Compound & System & Functional & Remark & Workfunction [eV] \\
\hline
GeSb$_2$Se$_4$ & free-standing 2D crystal, bilayer, parallel stacking, Se over Sb & rev-vdW-DF2 & doubtful & 4.71 \\
carbon & free-standing 2D crystal, bilayer, 0° twist, C atop C & MS2 & doubtful & 4.05 \\
titanium(IV) selenide & free-standing 2D crystal & optB88-vdW & doubtful & 5.62 \\
TaS2 & sheet, two layers, parallel, S over a hollow & LDA & - & 6.25 \\
TaSSe & free-standing 2D crystal, bilayer, parallel stacking, Se over Ta & r2SCAN & doubtful & 5.87 \\
ZrSeTe & free-standing 2D crystal, 180°-twisted bilayer, Se-on-Zr stacking & LDA & - & 5.18 \\
TaSe2 & sheet, two layers, parallel, Se over Se & PBE+D3(BJ) & - & 5.39 \\
SrPbPI & free-standing 2D crystal, bilayer, parallel stacking, Pb over Sr & LDA & doubtful & 6.14 \\
iridium dioxide & free-standing 2D crystal, bilayer, 180° twist, O above subsurface O & r2SCAN+D3(BJ) & - & 6.65 \\
NbSeTe & free-standing 2D crystal, double layer, 180° relative rotation, Se facing a hollow of the other layer & SCAN & doubtful & 5.05 \\
diindium tritelluride & free-standing 2D crystal, bilayer, parallel stacking, Te over In & PBE+D3(BJ) & - & 5.28 \\
MoSTe & free-standing 2D crystal, untwisted bilayer, Te facing a hollow of the other layer & r2SCAN+rVV10 & doubtful & 6.02 \\